First-principles data

Crystal, Symmetry, System, Theory, Energy of formation [eV per atom], experiment
PtAg2Br4, Cmce, -, r2SCAN+rVV10, -0.35, -
VO2, R-3, -, r2SCAN, -2.51, V2O4 (lenoblite): formation enthalpy -1435 kJ/mol (298 K)
RhCoGe2, P21/m, spin-restricted, r2SCAN, -0.29, -
FeCs3S3, C2/m, -, r2SCAN+rVV10, -1.22, -
Au3Mn4Y, P4/mmm, -, r2SCAN, -0.46, -
Zr3Hf2Sb3, P63/mcm, -, r2SCAN, -0.67, -
ScLu2RbO5, R3m, -, r2SCAN+rVV10, -3.38, -
Hg3O2I, C2/m, -, r2SCAN+D4, -0.35, -